HSEsol run on half-Heusler TiPtGe in F-43m finished: calculated widest band gap in the vicinity of the Fermi level = 1.632 eV, calculated energy gap between occupied and unoccupied states = 1.632 eV
MS1 run on CsO (110) surface in Cmce, slab thickness = 10.6 Å finished: calculated energy band gap = 1.24 eV
GGA-PBEsol run on Sr2Pd in I4/mcm finished: calculated energy band gap = 0.00 eV
HSE run on Ta6Ru7 in R-3m finished: density of states within about 0.4 eV of the Fermi energy = 0.914 states/eV per atom
HSE run on Ba2Zn4AlSn3 in P-4m2 (remark: doubtful) finished: density of states within about 0.4 eV of the Fermi energy = 0.207 states/eV per atom
LDA run on cubic perovskite BaMoO3 in Pm-3m finished: density of states within about 0.4 eV of the Fermi energy = 0.380 states/eV per atom
SevenNet-0 (machine-learned potential) run on FeRh2Al3 in P4/mmm (remark: without LO-TO splitting) finished: top zone-centre optical mode = 372 1/cm
rev-vdW-DF2 run on HfTiBi in Pnma, (100) surface, 10.9 Å film finished: density of states within about 0.2 eV of the Fermi energy = 0.954 states/eV per atom
MACE-MPA-0 (machine-learned potential) run on Sc2CoSi2 (010) surface in C2/m, slab thickness = 7.8 Å finished: surface energy γ = 1.90 J/m²
MS-B86bl run on YbOs2Si2 in I4/mmm, Ga dopant on a Si site (Ga_{Si}), substitution level 1/10 finished: density of states within about 0.4 eV of the Fermi energy = 0.475 states/eV per atom
LDA run on Ta5Se2 in I4/mmm, 2D sheet, 1L nanosheet finished: density of states within about 0.2 eV of the Fermi energy = 0.703 states/eV per atom
HISS run on Ag8Cu in R-3 finished: calculated energy band gap = 0.00 eV
HSEsol run on wolframite-type InTaO4 (001) surface, slab thickness = 5.2 Å finished: calculated energy band gap = 4.39 eV
r²SCAN run on Ti2Cu3Al in P6_3/mmc finished: total magnetic moment per atom = 0.51 μB per atom
rVV10 run on Zr3VSe8 in R-3m, 2D sheet, 2 ML finished: cleavage energy Ecl = 0.38 J/m²
MACE-MPA-0 (machine-learned potential) run on Ag3Sn in I4/mmm, neutral Ag vacancy (site 2 of 2), 32-atom cell, Ag-rich finished: ΔEf = 0.37 eV
PET-MAD-S 1.6 (machine-learned potential) run on ScInN2 in P3m1 finished: atomic volume = 15.0 Å³ per atom
GGA-PBEsol run on anti-B-sesquioxide-type Mg3N2 (001) surface, slab thickness = 10.6 Å finished: surface energy γ = 2.29 J/m²
PBEsol0 run on Ga7Te10 in R32 finished: calculated widest band gap in the vicinity of the Fermi level = 2.218 eV, calculated energy gap between occupied and unoccupied states = 2.218 eV
MACE-MPA-0 (machine-learned potential) run on La2SnO5 in Pbam finished: atomic volume = 13.9 Å³ per atom
r²SCAN run on Ba2SrFeO6 (100) surface in I4/m, slab thickness = 5.9 Å finished: total magnetic moment per atom = 0.20 μB per atom
GGA-PBEsol run on AgCd2GaS2Se2 in Pm, Ge dopant on a Ga site (Ge_{Ga}), substitution level 1/4 finished: energy of substitution = 0.72 eV
HSE run on NaPS3 in P2_1/m, As dopant on a S site (As_{S}) (site 3 of 5), substitution level 1/24 finished: unit-cell parameter a = 6.895 Å, unit-cell edge length b = 8.174 Å, c lattice constant = 9.114 Å, average nearest-neighbor distance at the doped site = 2.191 Å, ΔV_atom/V_atom = 1.566 %
MACE-MPA-0 (machine-learned potential) run on Ru2CoCuAl2 (110) surface in P4/mmm, slab thickness = 8.2 Å finished: surface energy γ = 1.84 J/m²